1. Ta$_{8}$Ru (1 1 0) (I4/mmm), 6.9-Å-thick slab: BEEF-vdW WF 5.0 eV
2. TaMo2C (P63/mmc), (11-20) surface, 4.5 Å film: optB88-vdW WF 4.0 eV
3. AuBi, (001) film, thickness ≈ 12 Å: SG4 WF 4.3 eV
4. Mg$_{2}$Pd$_{4}$Sn$_{3}$, (001) film, approximately 9 Å in thickness, {0001}-oriented in the parent hexagonal frame, lead in place of the outermost tin: optB88-vdW WF 4.3 eV
5. RuIr (I41/amd), (110) surface, 9.4 Å film: vdW-DF-cx WF 5.0 eV
6. HfZrB4 (P6/mmm), (11-20) surface, 9.4 Å film: HSE06 WF 4.1 eV
7. Co$_{3}$Pd$_{3}$Ni (11-20) (R3m), 6.5-Å-thick slab: r2SCAN WF 4.4 eV
8. La$_{6}$AlSb$_{2}$, (10-10) film, thickness t ≈ 7 Å (ordered-cell indices), Y substitution at the outermost La sites: PBEsol WF 3.1 eV
9. BiSb$_{2}$GaSe$_{6}$, $\mathrm{Cd_{Ga}}$ defect in a sheet, 1 of 4 replaced: HISS (remark: doubtful) WF 6.1 eV
10. Ta$_{2}$BP (11-20) (P6$_{3}$/mmc), 8.3-Å-thick slab: PBEsol WF 4.3 eV
11. NbCo$_{2}$ (10-10) (P6$_{3}$/mmc), 4.1-Å-thick slab: r2SCAN (remark: doubtful) WF 3.9 eV
12. Y3PdAl3Si2, (10-10) film, about 12 Å thick (on the ordered crystal's own axes), with Lu for the outermost Y: HISS WF 3.2 eV
13. MgTi$_{2}$Pt$_{2}$ (1 0 0) (P4/mbm), 11.3-Å-thick slab: HSE12s WF 4.1 eV
14. MgSc2Br6 (C2/m), sheet, 1 layer: rVV10 WF 3.9 eV
15. W3RuIr2 (P4/mmm), (101) surface, 10.7 Å film: r2SCAN WF 4.6 eV
16. Cr$_{3}$Pd$_{2}$ (1 1 0) (I4/mmm), 7.8-Å-thick slab: r2SCAN (remark: doubtful: the cells may be in different spin or electronic states, so their differences needn't come from the stated change) WF 4.8 eV
17. LaYZn2In2 (P-3m1), (11-20) surface, 7.0 Å film: PBEsol WF 3.8 eV
18. ScIrGa$_{2}$, (110) film, thickness t ≈ 8 Å (ordered-cell indices), Mg substitution at the outermost Sc sites: PBEsol WF 3.9 eV
19. NiCu$_{2}$Al$_{2}$ (0 1 0) (Cm), 7.1-Å-thick slab: vdW-DF3-opt2 WF 4.7 eV
20. NbTi$_{2}$SiC$_{4}$ (11-20) (P3m1), 6.5-Å-thick slab: HSE06 WF 3.5 eV
21. Ni$_{7}$As$_{2}$Te (1 0 0) (I4/mmm), 7.6-Å-thick slab: PBEsol WF 4.7 eV
22. Hf$_{5}$MnRh$_{4}$ (1 1 0) (P4/mmm), 9.0-Å-thick slab: r2SCAN WF 4.0 eV
23. IrPdSi$_{2}$ (0 1 0) (P2$_{1}$/m), 5.3-Å-thick slab: LDA WF 5.1 eV
24. Sr$_{2}$IrGa$_{2}$ (0 1 0) (C2/m), 4.3-Å-thick slab: HISS WF 2.1 eV
25. Y$_{2}$AuAg$_{3}$ (1 1 0) (P4mm), 7.8-Å-thick slab: r²SCAN+SOC WF 3.6 eV
26. MgY$_{2}$Ga$_{2}$ (1 0 0) (P4/mbm), 11.0-Å-thick slab: r2SCAN WF 3.2 eV
27. As$_{3}$Se$_{4}$ (R-3m), sheet, 2 ML: rev-vdW-DF2 WF 4.6 eV
28. NbW (P4/nmm), (001) surface, 19.4 Å film: HSE06 WF 4.0 eV
29. Fe$_{5}$Co$_{4}$Pd (1 1 0) (P4/m), 9.0-Å-thick slab: r²SCAN+rVV10 WF 4.1 eV
30. Hf$_{2}$TaSSe$_{5}$ (Cm), sheet, 2 ML: r2SCAN (remark: doubtful) WF 5.0 eV
31. α-zirconium monosilicide (1 1 0) (Pnma), 8.3-Å-thick slab: SG4 WF 3.9 eV
32. AgBrCl, sheet: HSEsol (remark: doubtful: the run may have ended in a false, metastable or unconverged electronic or spin state) WF 7.0 eV